Task: estimate the r2SCAN + T-matrix and Boltzmann transport result for Br_C in 4H-SiC (4H, hex. C site, net charge +3, 1E+20 defects/cc, excl. free-carrier scattering) (remark: this method missed its lab check on dopants that give free carriers; the defect's scattering is probably a little low).
Answer: mean phonon-defect scattering rate (2 THz) 0.69 ns⁻¹, mean phonon-defect scattering rate (3 THz) 5.5 ns⁻¹, mean phonon-defect scattering rate (4 THz) 50 ns⁻¹, mean phonon-defect scattering rate (6 THz) 190 ns⁻¹, mean phonon-defect scattering rate (8 THz) 110 ns⁻¹ and mean phonon-defect scattering rate (12 THz) 100 ns⁻¹

Task: estimate the r2SCAN + T-matrix and Boltzmann transport result for H_i in cubic diamond (C) (q = -1, n_def = 1 × 10²⁰ cm⁻³, no scattering by free carriers) (remark: this method missed its lab check on dopants that give free carriers).
Answer: mean phonon-defect scattering rate (4 THz) 0.15 ns⁻¹, mean phonon-defect scattering rate (6 THz) 0.81 ns⁻¹, mean phonon-defect scattering rate (8 THz) 3.0 ns⁻¹, mean phonon-defect scattering rate (12 THz) 24 ns⁻¹, mean phonon-defect scattering rate (16 THz) 84 ns⁻¹ and mean phonon-defect scattering rate (24 THz) 57 ns⁻¹

Q: What does r2SCAN + T-matrix and Boltzmann transport give for Ta on Zn's site in ZnInGaO4 [R3m] (ordered model, charge +3, no free-carrier scattering, 1e20 defects/cm³) (remark: this method missed its lab check on dopants that give free carriers; the defect's scattering is probably a little low; the real, disordered material conducts heat much less well)?
A: The mean phonon-defect scattering rate (0.5 THz) is 0.11 ns⁻¹, the mean phonon-defect scattering rate (1 THz) is 2.2 ns⁻¹, the mean phonon-defect scattering rate (1.5 THz) is 19 ns⁻¹, the mean phonon-defect scattering rate (2 THz) is 210 ns⁻¹, the mean phonon-defect scattering rate (3 THz) is 93 ns⁻¹ and the mean phonon-defect scattering rate (4 THz) is 100 ns⁻¹.

Q: What does HSE06 (partly with r2SCAN force constants) + T-matrix and Boltzmann transport give for Mn_Al in 2H-AlN (charge state +2, 2 unpaired electrons, free-carrier scattering neglected, defect concentration 1 × 10²⁰ cm⁻³) (remark: the same calculation in r2SCAN missed its lab check on dopants that give free carriers; the defect's scattering is probably a little low; leaves out scattering by the defect's spin or reorientation)?
A: The mean phonon-defect scattering rate (2 THz) is 0.28 ns⁻¹, the mean phonon-defect scattering rate (3 THz) is 1.6 ns⁻¹, the mean phonon-defect scattering rate (4 THz) is 6.5 ns⁻¹, the mean phonon-defect scattering rate (6 THz) is 82 ns⁻¹, the mean phonon-defect scattering rate (8 THz) is 93 ns⁻¹ and the mean phonon-defect scattering rate (12 THz) is 130 ns⁻¹.

Q: What does PBEsol (partly with r2SCAN force constants) + T-matrix and Boltzmann transport give for V_Ga in beta-Ga2O3 [No. 12] (Ga tetrahedral site, q = -3, defect density 1e20 cm⁻³, without phonon–carrier scattering) (remark: the same calculation in r2SCAN missed its lab check on dopants that give free carriers; the defect's scattering is probably a little low; the change in the bonds probably reaches beyond the atoms calculated; the longest shear waves are probably too slow; a lower structure may have been missed; this charge state may not be the stable one)?
A: The mean phonon-defect scattering rate (1 THz) is 1.9 ns⁻¹.

Q: What does r2SCAN + T-matrix and Boltzmann transport give for Ca_Zn in wurtzite ZnO [No. 186] (neutral point defects, number density 1·10²⁰ cm⁻³) (remark: this method missed its lab check)?
A: The mean phonon-defect scattering rate (1.5 THz) is 5.6 ns⁻¹, the mean phonon-defect scattering rate (2 THz) is 24 ns⁻¹, the mean phonon-defect scattering rate (3 THz) is 28 ns⁻¹ and the mean phonon-defect scattering rate (4 THz) is 13 ns⁻¹.

Task: estimate the r2SCAN + T-matrix and Boltzmann transport result for O_P in cubic BP (charge state -1, off-center O, free-carrier scattering neglected, defect concentration 1×10²⁰ cm⁻³) (remark: this method missed its lab check on dopants that give free carriers).
Answer: mean phonon-defect scattering rate (1.5 THz) 0.18 ns⁻¹, mean phonon-defect scattering rate (2 THz) 0.62 ns⁻¹, mean phonon-defect scattering rate (3 THz) 3.9 ns⁻¹, mean phonon-defect scattering rate (4 THz) 19 ns⁻¹, mean phonon-defect scattering rate (6 THz) 190 ns⁻¹ and mean phonon-defect scattering rate (8 THz) 120 ns⁻¹

Q: What does r2SCAN + T-matrix and Boltzmann transport give for Sb_B in BN [No. 216] (q = +2, n_def = 1 × 10²⁰ cm⁻³, no scattering by free carriers) (remark: this method missed its lab check on dopants that give free carriers; the defect's scattering is probably a little low)?
A: The mean phonon-defect scattering rate (3 THz) is 3.8 ns⁻¹, the mean phonon-defect scattering rate (4 THz) is 27 ns⁻¹, the mean phonon-defect scattering rate (6 THz) is 910 ns⁻¹, the mean phonon-defect scattering rate (8 THz) is 110 ns⁻¹, the mean phonon-defect scattering rate (12 THz) is 75 ns⁻¹ and the mean phonon-defect scattering rate (16 THz) is 110 ns⁻¹.